Simulation summary

LiCoPO4 (Pc), transition: Néel; r²SCAN+U fit to orders; Curie-Weiss temperature by the fit to orders: -7 K [expt.: LiCoPO4 (Pnma): Curie-Weiss temperature -90 K]
ordered Hf$_{0.5}$Zr$_{0.5}$OS (R$\bar{3}$m, #166); r²SCAN+rVV10; volume: 17 Å³ per atom
MgVO$_2$(OH)$_2$ (P2$_1$2$_1$2, #18); r²SCAN+D3; volume: 8 Å³ per atom
AgCr2Te3I (R-3m); r2SCAN; net moment: 0.9 μB per atom